First-principles data

At the PBEsol level, AgBiBa6N2 [P-6m2] (remark: doubtful: the cell and its end members may not have kept one structure) shows a ΔE_mix vs. P63/mmc BiBa₃N and P63/mmc AgBa₃N of 23.09 meV/atom.